Computed values

Crystal; System; Functional; Remark; Result
Si(111), with one H on each top Si atom; etch step (*Si)SiBr3 → *SiBr + SiBr2(g) (SiBr2 leaving), 1.15 nm² cell; RPBE//r²SCAN+rVV10; r2SCAN+rVV10 missed its lab check on barriers; "E_act 1.49 eV; energy barrier of the back reaction from the adsorbed products 0.56 eV; effective barrier including desorption, defined as the largest rise from any state to a later state 1.49 eV"
α-cristobalite SiO2(101) with 4.9 single silanols per nm²; etch step (*O)3Si(SH) + HF(g) + H2O(g) → (*O)3SiF + H2O(g) + H2S(g) (HF replacing SH, with H2O as the proton's relay), 1.63 nm² cell; rev-vdW-DF2//r²SCAN+rVV10; r2SCAN+rVV10 missed its lab check on barriers; "activation barrier relative to the adsorbed reactants 1.11 eV; transition-state energy relative to the separated reactants -0.07 eV; energy barrier for the back reaction from the adsorbed product complex 1.45 eV"
a-TiO2 (4.1 OH/nm²); reaction O-H* + Ru(PhEt)(Et-chd) → O-Ru(Et-chd)(PhEt·H)* (Ru(PhEt)(Et-chd) = (1-ethyl-1,4-cyclohexadiene)(ethylbenzene)ruthenium), 1.46 nm² supercell; r²SCAN+rVV10; "this method missed its lab check on barriers; a higher saddle may lie on the way; a lower path may exist; crowded by its periodic images; one patch of a glass that a learned potential made; the saddle covers only part of the step"; activation energy from the adsorbed state 1.28 eV
TiN(100) (clean surface); "reaction InCp → C5H4In* + H* (by C-H scission, with the H going to the surface's N; InCp = (cyclopentadienyl)indium), 1.16 nm² supercell"; RPBE//r²SCAN+rVV10; "r2SCAN+rVV10 missed its lab check on barriers; its electronic state is in doubt"; "activation energy from the adsorbed state 1.30 eV; transition-state energy relative to the separated reactants 1.59 eV"
bare W(110); "reaction IMe → C5H7N2* + H* (by C-H scission; IMe = 1,3-dimethylimidazol-2-ylidene), 1.13 nm² cell"; RPBE//r²SCAN+rVV10; r2SCAN+rVV10 missed its lab check on barriers; "activation energy from the adsorbed state 1.15 eV; transition-state energy relative to the separated reactants -0.73 eV"
beta-Si3N4 (0001) surface, 6.0 NH2/nm² + 6.0 NH/nm²; "reaction N-Zr(NMe2)3* + NH3 → N-Zr(NH2)(NMe2)2* + HNMe2 (co-reactant's ligand exchange; following N-H* + Zr(NMe2)4 → N-Zr(NMe2)3* + HNMe2; the grafted Zr is bonded to one NH and one NH2 of the surface), 1.50 nm² surface cell"; ωB97M-V//r²SCAN+rVV10 with a CCSD(T) cluster correction; "r2SCAN+rVV10 missed its lab check on barriers; the saddle covers only part of the step"; "activation barrier relative to the adsorbed state 1.11 eV; transition-state energy relative to the separated reactants 0.47 eV; reverse barrier height with respect to the products in their adsorbed state 0.88 eV"
Si0.5Ge0.5(100)-(2×1), with one H on each dimer atom; "etch step (*Si)SiF3 + HF(g) + H2O(g) → *SiH + H2O(g) + SiF4(g) (HF breaking the last Si-Si back bond, with H2O as the proton's relay; once the site has reacted with 2 HF), at a site where one Si atom starts bonded to F at 1.58, F at 1.59, F at 1.59, Si at 2.33 Å, 1.22 nm² cell"; ωB97M-V//r²SCAN+rVV10; "r2SCAN+rVV10 missed its lab check on barriers; one random arrangement of the alloy"; "activation barrier relative to the adsorbed state 1.41 eV; transition-state energy relative to the separated reactants 0.69 eV; energy barrier of the back reaction from the adsorbed products 2.75 eV"
2×1-reconstructed Si(001), otherwise H-terminated; "reaction SiHCl3(g) → SiHCl2* + Cl* (dissociative adsorption; SiHCl2 goes to the C atom and Cl to the Si atom) at the two atoms of one dimer (bare Si and bare C), 2.36 nm² surface cell"; RPBE//r²SCAN+rVV10; r2SCAN+rVV10 missed its lab check on barriers; "activation barrier relative to the adsorbed state 0.41 eV; transition-state energy relative to the separated reactants 0.65 eV; Ea,rev 1.93 eV; energetic span δE, max(Ej − Ei) with state j after state i 0.65 eV"
bare Ru(0001); reaction benzaldehyde → C7H5O* + H* (by C-H scission), 1.01 nm² cell; RPBE//r²SCAN+rVV10; r2SCAN+rVV10 missed its lab check on barriers; "activation energy from the adsorbed state 0.44 eV; transition-state energy relative to the separated reactants -0.57 eV"
a-HfO2 (6.7 OH/nm²); "reaction O-H* + Hf(OtBu)4 → O-Hf(OtBu)3* + tBuOH (Hf(OtBu)4 = tetrakis(tert-butoxo)hafnium) at a full inhibitor layer of bis(dimethylamino)dimethylsilane (bound by SiMe2(NMe2)2 + H* → SiC4H12N* + C2H7N; 1.7 per nm²), 1.19 nm² supercell"; ωB97M-V//r²SCAN+rVV10; "not checked against measurements; a higher saddle may lie on the way; a surface atom is drawn up, over an unknown barrier; an unconfirmed saddle; crowded by its periodic images; one patch of a glass that a learned potential made"; activation energy from the adsorbed state 1.78 eV